Relaxed structures from a DFT study of iPrOH adsorbed on aminated monoclinic HfO2(001), with 3.8 bridging NH2 and 3.8 bridging OH per nm²

They can include metastable forms and reference structures, such as a clean host or a free molecule. Learned potentials proposed many of the starting structures, and made any amorphous part.

A slab (C3H32Hf32N8O65), relaxed in r2SCAN+rVV10 with the first 40 atoms held:
140
Lattice="10.179 0 0 0 10.3684 0 0 0 33" pbc="T T F"
H 4.284 1.05 5.001
H 9.373 1.047 5
H 4.287 6.232 5
H 9.374 6.232 5.001
H 3.098 2.048 5.49
H 8.188 2.046 5.488
H 3.101 7.231 5.486
H 8.187 7.23 5.488
N 3.767 1.36 5.815
N 8.857 1.359 5.814
N 3.769 6.543 5.813
N 8.856 6.543 5.814
O 4.429 3.962 6.258
O 9.518 3.962 6.258
O 4.428 9.146 6.258
O 9.518 9.146 6.258
H 0.518 0.019 6.366
H 5.608 0.019 6.365
H 0.519 5.203 6.365
H 5.607 5.203 6.369
O 1.145 0.739 6.639
O 6.234 0.739 6.64
O 1.146 5.925 6.638
O 6.234 5.923 6.642
Hf 2.993 4.974 7.156
Hf 8.082 4.974 7.157
Hf 2.992 10.159 7.157
Hf 8.082 10.158 7.157
Hf 5.071 2.413 7.383
Hf 10.161 2.412 7.382
Hf 5.071 7.597 7.383
Hf 10.16 7.596 7.383
O 1.775 3.385 7.637
O 6.864 3.384 7.637
O 1.775 8.568 7.637
O 6.864 8.569 7.637
O 3.574 1.24 8.471
O 8.664 1.239 8.471
O 3.574 6.424 8.47
O 8.663 6.423 8.471
O 4.038 3.897 8.772
O 9.129 3.896 8.771
O 4.036 9.081 8.778
O 9.132 9.082 8.775
O 0.784 1.688 9.329
O 5.869 1.694 9.328
O 0.782 6.874 9.326
O 5.87 6.88 9.328
Hf 2.465 2.777 9.657
Hf 7.555 2.774 9.653
Hf 2.46 7.964 9.661
Hf 7.554 7.961 9.654
Hf 4.698 0.223 10.109
Hf 9.796 0.219 10.116
Hf 4.694 5.41 10.107
Hf 9.787 5.406 10.106
O 1.316 4.296 10.369
O 6.411 4.306 10.354
O 1.325 9.484 10.384
O 6.417 9.494 10.355
O 3.123 6.523 11.049
O 8.22 6.518 11.041
O 3.125 1.334 11.057
O 8.222 1.332 11.051
O 3.62 3.842 11.323
O 8.711 3.836 11.322
O 3.627 9.032 11.346
O 8.72 9.023 11.33
O 0.344 0.867 12.028
O 5.434 0.865 12.004
O 0.342 6.055 12.008
O 5.421 6.05 12.007
Hf 7.143 4.956 12.249
Hf 2.057 4.949 12.266
Hf 2.074 10.141 12.299
Hf 7.143 10.126 12.262
Hf 4.281 2.391 12.715
Hf 9.367 2.396 12.715
Hf 4.283 7.591 12.726
Hf 9.393 7.59 12.716
O 0.873 3.473 13.037
O 5.978 3.475 13.013
O 0.911 8.648 13.038
O 6.012 8.607 12.987
O 2.705 1.289 13.642
O 7.781 1.274 13.62
O 2.702 6.464 13.614
O 7.818 6.457 13.599
O 3.177 3.94 13.888
O 8.269 3.943 13.884
O 8.287 9.128 13.899
O 3.208 9.146 13.951
O 4.972 1.815 14.685
O 4.979 6.963 14.728
O 10.061 6.997 14.749
O 10.002 1.831 14.765
Hf 6.759 2.77 14.944
Hf 6.783 7.898 14.946
Hf 1.65 2.755 14.979
Hf 1.686 7.957 14.989
Hf 8.812 0.21 15.236
Hf 3.744 5.387 15.216
Hf 8.855 5.387 15.214
Hf 3.755 0.269 15.336
O 5.615 9.551 15.577
O 5.613 4.437 15.686
O 0.528 4.458 15.713
O 0.488 9.633 15.681
H 6.237 10.251 15.885
H 1.112 0.002 15.954
H 1.156 5.177 15.995
H 6.238 5.155 15.974
O 2.191 1.208 16.144
O 2.328 6.412 16.143
O 7.416 6.379 16.133
O 7.319 1.203 16.158
N 2.991 3.792 16.533
N 8.078 3.794 16.533
N 2.953 9.008 16.6
N 8.056 8.987 16.553
H 3.667 3.093 16.824
H 8.751 3.105 16.847
H 3.591 8.283 16.907
H 8.733 8.3 16.864
H 5.787 1.228 17.126
O 4.808 1.187 17.266
H 2.471 4.067 17.359
H 7.565 4.101 17.351
H 7.503 9.236 17.365
H 2.4 9.273 17.407
H 5.036 9.239 18.516
H 3.438 0.798 18.681
C 4.518 0.959 18.66
H 4.344 3.075 19.067
H 6.333 10.276 19.144
C 5.253 10.096 19.153
C 4.878 2.204 19.449
H 5.952 2.399 19.374
H 4.963 9.857 20.177
H 4.63 2.076 20.504

A slab (C3H32Hf32N8O65), relaxed in r2SCAN+rVV10 with the first 40 atoms held:
140
Lattice="10.179 0 0 0 10.3684 0 0 0 33" pbc="T T F"
H 4.284 1.05 5.001
H 9.373 1.047 5
H 4.287 6.232 5
H 9.374 6.232 5.001
H 3.098 2.048 5.49
H 8.188 2.046 5.488
H 3.101 7.231 5.486
H 8.187 7.23 5.488
N 3.767 1.36 5.815
N 8.857 1.359 5.814
N 3.769 6.543 5.813
N 8.856 6.543 5.814
O 4.429 3.962 6.258
O 9.518 3.962 6.258
O 4.428 9.146 6.258
O 9.518 9.146 6.258
H 0.518 0.019 6.366
H 5.608 0.019 6.365
H 0.519 5.203 6.365
H 5.607 5.203 6.369
O 1.145 0.739 6.639
O 6.234 0.739 6.64
O 1.146 5.925 6.638
O 6.234 5.923 6.642
Hf 2.993 4.974 7.156
Hf 8.082 4.974 7.157
Hf 2.992 10.159 7.157
Hf 8.082 10.158 7.157
Hf 5.071 2.413 7.383
Hf 10.161 2.412 7.382
Hf 5.071 7.597 7.383
Hf 10.16 7.596 7.383
O 1.775 3.385 7.637
O 6.864 3.384 7.637
O 1.775 8.568 7.637
O 6.864 8.569 7.637
O 3.574 1.24 8.471
O 8.664 1.239 8.471
O 3.574 6.424 8.47
O 8.663 6.423 8.471
O 4.037 3.897 8.772
O 9.129 3.896 8.771
O 4.036 9.081 8.778
O 9.132 9.082 8.775
O 0.784 1.687 9.329
O 5.869 1.694 9.329
O 0.782 6.873 9.326
O 5.87 6.879 9.328
Hf 2.465 2.777 9.657
Hf 7.555 2.774 9.653
Hf 2.46 7.964 9.661
Hf 7.554 7.961 9.654
Hf 4.698 0.223 10.109
Hf 9.796 0.219 10.116
Hf 4.694 5.41 10.107
Hf 9.787 5.406 10.106
O 1.316 4.295 10.369
O 6.411 4.305 10.355
O 1.324 9.483 10.384
O 6.417 9.493 10.355
O 3.123 6.522 11.049
O 8.219 6.517 11.041
O 3.125 1.333 11.057
O 8.222 1.331 11.052
O 3.62 3.841 11.323
O 8.711 3.836 11.323
O 3.627 9.031 11.346
O 8.72 9.022 11.33
O 0.344 0.867 12.028
O 5.433 0.864 12.005
O 5.42 6.049 12.008
O 0.342 6.054 12.008
Hf 7.143 4.955 12.25
Hf 2.057 4.947 12.266
Hf 2.073 10.14 12.299
Hf 7.143 10.125 12.262
Hf 4.281 2.39 12.716
Hf 9.366 2.395 12.716
Hf 4.282 7.59 12.726
Hf 9.392 7.589 12.716
O 0.872 3.472 13.038
O 5.978 3.473 13.014
O 0.91 8.647 13.038
O 6.012 8.605 12.986
O 2.705 1.288 13.643
O 7.781 1.273 13.621
O 2.701 6.463 13.614
O 7.817 6.455 13.599
O 3.176 3.939 13.889
O 8.269 3.941 13.885
O 8.287 9.127 13.899
O 3.207 9.145 13.95
O 4.971 1.815 14.689
O 4.978 6.963 14.729
O 10.059 6.996 14.749
O 10.002 1.829 14.766
Hf 6.759 2.768 14.946
Hf 6.782 7.897 14.945
Hf 1.65 2.754 14.979
Hf 1.685 7.955 14.989
Hf 8.812 0.208 15.237
Hf 3.744 5.386 15.216
Hf 8.854 5.386 15.215
Hf 3.754 0.268 15.336
O 5.614 9.551 15.575
O 5.613 4.437 15.685
O 0.528 4.457 15.714
O 0.487 9.632 15.683
H 6.236 10.252 15.884
H 1.113 0.001 15.954
H 1.156 5.176 15.995
H 6.238 5.155 15.974
O 2.191 1.207 16.144
O 2.327 6.41 16.143
O 7.414 6.378 16.133
O 7.319 1.202 16.159
N 2.991 3.791 16.534
N 8.077 3.793 16.534
N 2.953 9.005 16.597
N 8.052 8.985 16.553
H 3.666 3.091 16.827
H 8.75 3.104 16.849
H 3.589 8.278 16.901
H 8.726 8.296 16.868
H 5.781 1.219 17.137
O 4.803 1.176 17.274
H 2.47 4.066 17.359
H 7.564 4.102 17.352
H 7.498 9.238 17.362
H 2.396 9.265 17.404
H 5.079 9.206 18.482
H 3.429 0.721 18.665
C 4.506 0.911 18.661
H 4.269 3.011 19.109
C 5.267 10.057 19.137
H 6.341 10.266 19.145
H 5.891 2.371 19.425
C 4.822 2.148 19.48
H 4.971 9.791 20.153
H 4.561 1.991 20.529

A slab (C3H32Hf32N8O65), relaxed in r2SCAN+rVV10 with the first 40 atoms held:
140
Lattice="10.179 0 0 0 10.3684 0 0 0 33" pbc="T T F"
H 4.284 1.05 5.001
H 9.373 1.047 5
H 4.287 6.232 5
H 9.374 6.232 5.001
H 3.098 2.048 5.49
H 8.188 2.046 5.488
H 3.101 7.231 5.486
H 8.187 7.23 5.488
N 3.767 1.36 5.815
N 8.857 1.359 5.814
N 3.769 6.543 5.813
N 8.856 6.543 5.814
O 4.429 3.962 6.258
O 9.518 3.962 6.258
O 4.428 9.146 6.258
O 9.518 9.146 6.258
H 0.518 0.019 6.366
H 5.608 0.019 6.365
H 0.519 5.203 6.365
H 5.607 5.203 6.369
O 1.145 0.739 6.639
O 6.234 0.739 6.64
O 1.146 5.925 6.638
O 6.234 5.923 6.642
Hf 2.993 4.974 7.156
Hf 8.082 4.974 7.157
Hf 2.992 10.159 7.157
Hf 8.082 10.158 7.157
Hf 5.071 2.413 7.383
Hf 10.161 2.412 7.382
Hf 5.071 7.597 7.383
Hf 10.16 7.596 7.383
O 1.775 3.385 7.637
O 6.864 3.384 7.637
O 1.775 8.568 7.637
O 6.864 8.569 7.637
O 3.574 1.24 8.471
O 8.664 1.239 8.471
O 3.574 6.424 8.47
O 8.663 6.423 8.471
O 4.04 3.897 8.771
O 9.127 3.896 8.772
O 4.042 9.083 8.775
O 9.125 9.08 8.779
O 0.78 1.693 9.328
O 5.873 1.688 9.331
O 0.781 6.878 9.327
O 5.871 6.875 9.327
Hf 2.465 2.774 9.653
Hf 7.554 2.777 9.657
Hf 2.464 7.961 9.653
Hf 7.549 7.964 9.662
Hf 4.706 0.219 10.116
Hf 9.787 0.223 10.109
Hf 4.698 5.406 10.105
Hf 9.783 5.409 10.107
O 1.321 4.305 10.355
O 6.406 4.297 10.368
O 1.326 9.492 10.356
O 6.414 9.484 10.384
O 3.129 6.517 11.041
O 8.212 6.522 11.049
O 3.132 1.331 11.05
O 8.215 1.333 11.056
O 3.621 3.836 11.321
O 8.709 3.841 11.324
O 3.63 9.022 11.33
O 8.717 9.031 11.347
O 0.343 0.865 12.005
O 5.433 0.866 12.029
O 0.332 6.051 12.007
O 5.431 6.054 12.008
Hf 2.054 4.956 12.249
Hf 7.146 4.949 12.266
Hf 2.052 10.125 12.261
Hf 7.163 10.14 12.299
Hf 4.276 2.396 12.714
Hf 9.369 2.391 12.716
Hf 4.303 7.589 12.716
Hf 9.372 7.59 12.728
O 0.887 3.474 13.015
O 5.962 3.473 13.036
O 0.92 8.608 12.99
O 6.001 8.647 13.038
O 2.691 1.274 13.617
O 7.796 1.29 13.639
O 2.727 6.457 13.599
O 7.791 6.463 13.615
O 3.179 3.944 13.882
O 8.265 3.94 13.888
O 3.196 9.127 13.9
O 8.296 9.146 13.952
O 10.056 1.819 14.699
O 4.971 6.996 14.747
O 10.068 6.961 14.729
O 4.908 1.832 14.763
Hf 1.67 2.772 14.942
Hf 1.691 7.897 14.948
Hf 6.738 2.756 14.977
Hf 6.776 7.954 14.99
Hf 3.722 0.208 15.234
Hf 3.765 5.387 15.213
Hf 8.833 5.383 15.219
Hf 8.84 0.269 15.339
O 0.519 9.546 15.585
O 0.524 4.438 15.686
O 5.617 4.459 15.712
O 5.574 9.629 15.68
H 6.199 0.001 15.946
H 1.148 10.249 15.875
H 1.149 5.156 15.977
H 6.245 5.178 15.994
O 2.223 1.199 16.15
O 7.265 1.201 16.131
O 2.327 6.38 16.134
O 7.416 6.409 16.143
N 2.989 3.79 16.529
N 8.077 3.787 16.537
N 2.963 8.989 16.556
N 8.042 9.006 16.602
H 3.665 3.102 16.84
H 8.751 3.094 16.85
H 3.64 8.303 16.869
H 8.691 8.292 16.91
H 0.694 1.213 17.066
O 9.912 1.169 17.297
H 2.476 4.09 17.35
H 7.554 4.075 17.356
H 2.409 9.239 17.367
H 7.486 9.263 17.409
H 7.668 0.972 18.533
C 9.793 0.652 18.645
H 9.764 9.925 18.574
H 1.752 0.731 18.989
C 8.492 1.167 19.22
C 0.825 1.083 19.448
H 8.554 2.247 19.374
H 0.867 2.174 19.507
H 8.29 0.69 20.18
H 0.768 0.684 20.461

A slab (C3H32Hf32N8O65), relaxed in r2SCAN+rVV10 with the first 40 atoms held:
140
Lattice="10.179 0 0 0 10.3684 0 0 0 33" pbc="T T F"
H 4.284 1.05 5.001
H 9.373 1.047 5
H 4.287 6.232 5
H 9.374 6.232 5.001
H 3.098 2.048 5.49
H 8.188 2.046 5.488
H 3.101 7.231 5.486
H 8.187 7.23 5.488
N 3.767 1.36 5.815
N 8.857 1.359 5.814
N 3.769 6.543 5.813
N 8.856 6.543 5.814
O 4.429 3.962 6.258
O 9.518 3.962 6.258
O 4.428 9.146 6.258
O 9.518 9.146 6.258
H 0.518 0.019 6.366
H 5.608 0.019 6.365
H 0.519 5.203 6.365
H 5.607 5.203 6.369
O 1.145 0.739 6.639
O 6.234 0.739 6.64
O 1.146 5.925 6.638
O 6.234 5.923 6.642
Hf 2.993 4.974 7.156
Hf 8.082 4.974 7.157
Hf 2.992 10.159 7.157
Hf 8.082 10.158 7.157
Hf 5.071 2.413 7.383
Hf 10.161 2.412 7.382
Hf 5.071 7.597 7.383
Hf 10.16 7.596 7.383
O 1.775 3.385 7.637
O 6.864 3.384 7.637
O 1.775 8.568 7.637
O 6.864 8.569 7.637
O 3.574 1.24 8.471
O 8.664 1.239 8.471
O 3.574 6.424 8.47
O 8.663 6.423 8.471
O 4.042 3.898 8.775
O 9.126 3.896 8.778
O 4.04 9.081 8.771
O 9.127 9.08 8.772
O 0.781 1.693 9.326
O 5.872 1.69 9.327
O 0.78 6.877 9.328
O 5.873 6.873 9.331
Hf 2.465 2.776 9.654
Hf 7.55 2.78 9.662
Hf 2.465 7.958 9.653
Hf 7.554 7.961 9.657
Hf 4.698 0.222 10.105
Hf 9.783 0.225 10.107
Hf 4.707 5.403 10.116
Hf 9.787 5.407 10.109
O 1.326 4.308 10.356
O 6.415 4.3 10.384
O 1.321 9.488 10.355
O 6.406 9.481 10.368
O 3.129 1.333 11.041
O 8.212 1.337 11.049
O 3.132 6.514 11.05
O 8.215 6.517 11.056
O 3.63 3.838 11.33
O 8.717 3.846 11.347
O 3.621 9.02 11.321
O 8.709 9.024 11.324
O 0.332 0.866 12.007
O 5.431 0.87 12.008
O 0.343 6.049 12.006
O 5.433 6.05 12.029
Hf 2.054 10.139 12.249
Hf 2.053 4.94 12.261
Hf 7.163 4.955 12.299
Hf 7.146 10.132 12.267
Hf 4.303 2.404 12.716
Hf 9.372 2.405 12.728
Hf 4.276 7.579 12.714
Hf 9.369 7.574 12.717
O 0.921 3.423 12.99
O 6.001 3.462 13.037
O 0.887 8.658 13.015
O 5.962 8.656 13.036
O 2.727 1.271 13.599
O 7.791 1.278 13.615
O 2.691 6.457 13.617
O 7.796 6.473 13.64
O 3.196 3.942 13.9
O 3.18 9.127 13.882
O 8.265 9.123 13.889
O 8.297 3.961 13.952
O 4.971 1.811 14.747
O 10.068 1.775 14.729
O 10.056 7.003 14.7
O 4.909 7.015 14.763
Hf 1.691 2.711 14.948
Hf 1.67 7.955 14.943
Hf 6.776 2.768 14.99
Hf 6.738 7.939 14.977
Hf 3.765 0.202 15.213
Hf 8.834 0.198 15.22
Hf 3.723 5.392 15.234
Hf 8.841 5.451 15.339
O 0.52 4.36 15.584
O 5.574 4.443 15.679
O 0.525 9.621 15.687
O 5.617 9.642 15.712
H 1.148 5.063 15.874
H 6.2 5.183 15.947
H 1.15 10.339 15.976
H 6.245 10.361 15.994
O 2.328 1.194 16.134
O 7.416 1.223 16.143
O 2.223 6.382 16.149
O 7.266 6.384 16.131
N 2.99 8.973 16.529
N 8.077 8.97 16.537
N 2.964 3.804 16.556
N 8.042 3.82 16.601
H 3.666 8.285 16.84
H 3.641 3.118 16.869
H 8.691 3.105 16.908
H 8.751 8.277 16.851
H 0.695 6.394 17.067
O 9.914 6.347 17.299
H 2.477 9.273 17.35
H 2.409 4.053 17.367
H 7.486 4.075 17.409
H 7.554 9.258 17.356
H 7.674 6.135 18.537
H 9.772 4.723 18.562
C 9.8 5.817 18.643
H 1.759 5.896 18.984
C 8.499 6.325 19.224
C 0.833 6.243 19.447
H 8.559 7.403 19.388
H 0.873 7.333 19.517
H 8.299 5.839 20.181
H 0.778 5.834 20.457

A slab (C3H32Hf32N8O65), relaxed in r2SCAN+rVV10 with the first 40 atoms held:
140
Lattice="10.179 0 0 0 10.3684 0 0 0 33" pbc="T T F"
H 4.284 1.05 5.001
H 9.373 1.047 5
H 4.287 6.232 5
H 9.374 6.232 5.001
H 3.098 2.048 5.49
H 8.188 2.046 5.488
H 3.101 7.231 5.486
H 8.187 7.23 5.488
N 3.767 1.36 5.815
N 8.857 1.359 5.814
N 3.769 6.543 5.813
N 8.856 6.543 5.814
O 4.429 3.962 6.258
O 9.518 3.962 6.258
O 4.428 9.146 6.258
O 9.518 9.146 6.258
H 0.518 0.019 6.366
H 5.608 0.019 6.365
H 0.519 5.203 6.365
H 5.607 5.203 6.369
O 1.145 0.739 6.639
O 6.234 0.739 6.64
O 1.146 5.925 6.638
O 6.234 5.923 6.642
Hf 2.993 4.974 7.156
Hf 8.082 4.974 7.157
Hf 2.992 10.159 7.157
Hf 8.082 10.158 7.157
Hf 5.071 2.413 7.383
Hf 10.161 2.412 7.382
Hf 5.071 7.597 7.383
Hf 10.16 7.596 7.383
O 1.775 3.385 7.637
O 6.864 3.384 7.637
O 1.775 8.568 7.637
O 6.864 8.569 7.637
O 3.574 1.24 8.471
O 8.664 1.239 8.471
O 3.574 6.424 8.47
O 8.663 6.423 8.471
O 4.039 3.898 8.774
O 9.128 3.897 8.775
O 4.038 9.082 8.774
O 9.127 9.081 8.774
O 0.783 1.69 9.327
O 5.872 1.69 9.328
O 0.782 6.874 9.328
O 5.871 6.874 9.329
Hf 2.464 2.777 9.656
Hf 7.553 2.776 9.657
Hf 2.464 7.959 9.657
Hf 7.553 7.96 9.657
Hf 4.698 0.222 10.109
Hf 9.787 0.223 10.109
Hf 4.698 5.407 10.111
Hf 9.787 5.407 10.111
O 1.321 4.302 10.367
O 6.41 4.3 10.37
O 1.319 9.482 10.368
O 6.409 9.483 10.369
O 3.128 1.333 11.045
O 8.217 1.333 11.046
O 3.127 6.517 11.05
O 8.217 6.518 11.048
O 3.625 3.84 11.329
O 8.714 3.84 11.332
O 3.624 9.023 11.332
O 8.714 9.023 11.331
O 0.339 0.868 12.012
O 5.43 0.87 12.012
O 0.339 6.054 12.017
O 5.429 6.054 12.017
Hf 2.055 4.949 12.269
Hf 7.148 4.95 12.271
Hf 2.057 10.136 12.265
Hf 7.146 10.133 12.268
Hf 4.291 2.404 12.718
Hf 9.378 2.402 12.721
Hf 4.284 7.583 12.725
Hf 9.375 7.587 12.722
O 0.9 3.457 13.021
O 5.986 3.467 13.033
O 0.89 8.656 13.037
O 5.976 8.653 13.035
O 2.715 1.277 13.607
O 7.797 1.279 13.61
O 2.701 6.46 13.622
O 7.8 6.464 13.614
O 3.193 3.94 13.897
O 8.281 3.944 13.905
O 3.185 9.125 13.901
O 8.275 9.125 13.899
O 10.055 1.812 14.747
O 4.964 1.82 14.751
O 4.955 7.001 14.753
O 10.051 7.009 14.76
Hf 1.685 2.751 14.979
Hf 6.772 2.759 14.987
Hf 6.762 7.944 14.986
Hf 1.675 7.957 14.983
Hf 3.756 0.215 15.224
Hf 8.839 0.214 15.225
Hf 3.751 5.387 15.229
Hf 8.835 5.405 15.236
O 0.52 4.437 15.65
O 5.609 4.452 15.685
O 0.525 9.64 15.696
O 5.614 9.639 15.695
H 1.128 5.134 15.993
H 6.229 5.173 15.982
H 1.148 10.36 15.988
H 6.238 10.355 15.99
O 2.316 1.219 16.134
O 7.406 1.224 16.138
O 7.381 6.407 16.137
O 2.324 6.428 16.153
N 8.071 9.003 16.55
N 2.966 3.826 16.557
N 8.067 3.824 16.558
N 2.983 9.013 16.56
H 3.638 3.137 16.875
H 8.739 3.136 16.88
H 3.653 8.325 16.886
H 8.741 8.312 16.866
H 2.428 4.103 17.376
H 7.552 4.127 17.377
H 2.483 9.342 17.377
H 7.559 9.304 17.37
H 9.799 6.084 17.643
H 1.853 6.124 17.803
H 0.551 8.252 18.375
O 1.428 5.684 18.57
C 0.094 6.15 18.648
C 0.042 7.603 19.093
H 9.583 4.199 19.232
H 9.19 7.949 19.192
C 9.514 5.231 19.58
H 8.462 5.517 19.636
H 0.539 7.705 20.061
H 9.946 5.284 20.581
